formula & symmetry & system & functional & remark & result & observed \\
\hline
ordered Sn₀.₅Ge₂.₅N₄ & R3̄m, no. 166 & O incorporated on the N sublattice (next to 4 Ge), 1/16 substitution & PBE+rVV10L & doubtful: it includes the strain energy of another functional's geometry & substitution energy E_sub -1.74 eV & - \\
Hf₃P₂ & Pnma, no. 62 & W incorporated on the Hf sublattice (site 1 of 3), 1/24 substitution & PBE & doubtful: it includes the strain energy of another functional's geometry & substitution energy E_sub 2.08 eV & - \\
(100)-oriented θ-CuAl₂ surface & - & 6.0 Å thin film & r2SCAN & doubtful & near-Fermi-level density of states (DOS, window half-width ≈ 0.2 eV) 0.440 states/eV per atom & - \\
β-RuP4 & P-1 & Co substituting for Ru (site 1 of 2), 1 in 6 & PBEsol & - & total magnetic moment per cell 1 μ_B; max. atomic spin moment ms 0.556 μ_B & - \\
ReMoSe₄ & Cm, no. 8 & sheet, 1 monolayer & PBE+D3(BJ) & - & work function 4.32 eV & - \\
(112̄0)-oriented Ga₂NP surface & P3m1, no. 156 & 5.3 Å thin film & PBE & - & average nearest-neighbour interatomic distance 2.025 Å; extent of the slab's atomic coordinates along the surface normal 4.363 Å; shortest interatomic contact 1.875 Å & - \\
rhodium (Rh) & - & neutral single vacancy, 27-atom supercell & PBEsol & - & near-Fermi-level density of states (DOS, window half-width ≈ 0.4 eV) 1.430 states/eV per atom & - \\
cristobalite-type boron phosphate & - & Si incorporated on the P sublattice, 1/5 substitution & optB88-vdW & - & total magnetic moment per cell 1 μ_B; max. atomic spin moment ms 0.201 μ_B & - \\
HfO2 & P42/nmc & (100) surface, 5.3 Å film & PBEsol & - & calculated band gap 2.53 eV & bulk HfO2 (phase not stated): band gap = 5.68 eV (approximate value) \\
ordered Ge₀.₅Si₀.₅O₂ & P321, no. 150 & - & PBE & - & formation energy from the elements -2.19 eV atom⁻¹ & - \\
ordered In₀.₇₅Ga₀.₂₅Se & P3m1, no. 156 & neutral Ga vacancy, 32-atom supercell & PBE+D3(BJ) & doubtful: the moment doesn't fit the electron count, so bands are partly filled on this k-mesh & total magnetic moment per cell 0.772 μ_B; max. atomic spin moment ms 0.049 μ_B & - \\
copper zinc germanium selenide (Cu₂ZnGeSe₄) & I4̄, no. 82 & B incorporated on the Zn sublattice, 1/4 substitution & PET-OMat-S (machine-learned potential) & - & substitution energy E_sub 2.34 eV & - \\
Pd₃Ni₅Si₂Ge₆ & Pm, no. 6 & - & optB86b-vdW & - & near-Fermi-level density of states (DOS, window half-width ≈ 0.4 eV) 0.321 states/eV per atom & - \\
NbCo3 & P63/mmc & (0001) surface, 8.3 Å film & PBEsol & doubtful: it includes the strain energy of another functional's geometry & surface energy γ 3.01 J/m2 & - \\
Sb₂SSeTe & P1̄, no. 2 & Br incorporated on the S sublattice, 1/6 substitution & r2SCAN+rVV10 & doubtful: it includes the strain energy of another functional's geometry & substitution energy E_sub 0.01 eV & - \\
(100)-oriented monoclinic AlGaO₃ surface & - & 11.8 Å thin film & HSE06@PBE & - & E_vac − E_CBM 3.44 eV & - \\
(001)-oriented Sc₂YN₃ surface & Immm, no. 71 & 9.8 Å thin film & PBE & doubtful: it includes the strain energy of another functional's geometry & surface energy γ 2.79 J/m2 & - \\
ordered Hf₀.₂₅Zr₀.₇₅N & Imm2, no. 44 & Cl incorporated on the N sublattice (next to 2 Hf and 4 Zr), with 12.5% chlorine & LDA & - & near-Fermi-level density of states (DOS, window half-width ≈ 0.4 eV) 0.340 states/eV per atom & - \\
VTi₂Zr₂N₅ & Immm, no. 71 & - & PBE & not the ground state & formation energy from the elements -1.50 eV atom⁻¹ & - \\
ordered In₀.₈Ga₀.₂As & Imm2, no. 44 & Sn incorporated on the As sublattice (next to 4 In), with 20% tin & r2SCAN & - & calculated highest occupied to lowest unoccupied eigenvalue gap 0.000 eV & - \\
ordered Al₀.₅In₀.₅ & P4/mmm, no. 123 & - & PBEsol & - & average volume per atom 21.2 Å³ per atom & - \\
(010)-oriented ZnHgCdS₃ surface & Cm, no. 8 & 8.1 Å thin film & PBE & - & average nearest-neighbour interatomic distance 2.384 Å; extent of the slab's atomic coordinates along the surface normal 6.554 Å; shortest interatomic contact 2.281 Å & - \\
TiWC2 & R-3m & Cl substituting for C, 1 in 26 & LDA & - & near-Fermi-level density of states (DOS, window half-width ≈ 0.4 eV) 0.319 states/eV per atom & - \\
(110)-oriented zinc-blende titanium carbide surface & - & 10.0 Å thin film & r2SCAN & - & E_vac − E_CBM 3.27 eV & - \\
ordered Ge₀.₅Si₂.₅N₄ & I4̄, no. 82 & neutral Si vacancy (site 2 of 2), 28-atom supercell & SCAN & - & total magnetic moment per cell 4 μ_B; max. atomic spin moment ms 0.261 μ_B & - \\
SnSi3 & Cm & - & PBE & - & calculated band gap 0.18 eV & - \\
(112̄0)-oriented WC-type tantalum carbide surface & P6̄m2, no. 187 & 4.5 Å thin film & LDA & - & calculated band gap 0.00 eV & - \\
(110)-oriented HfSiTe₄ surface & Cmc2₁, no. 36 & 3.8 Å thin film & HSE06 & - & calculated band gap 2.16 eV & - \\
(110)-oriented β-platinum(II) iodide surface & P2₁/c, no. 14 & 10.3 Å thin film & r2SCAN & doubtful: it includes the strain energy of another functional's geometry & surface energy γ 0.27 J/m2 & - \\
(112̄0)-oriented Be₃MgO₄ surface & P3m1, no. 156 & 7.2 Å thin film & PBE & - & surface energy γ 0.56 J/m2 & - \\
SnFe₂PbO₆ & R3, no. 146 & - & PBE & - & max. atomic spin moment ms 3.931 μ_B & - \\
rutile-type ruthenium dioxide & - & - & r2SCAN & - & near-Fermi-level density of states (DOS, window half-width ≈ 0.2 eV) 0.512 states/eV per atom & - \\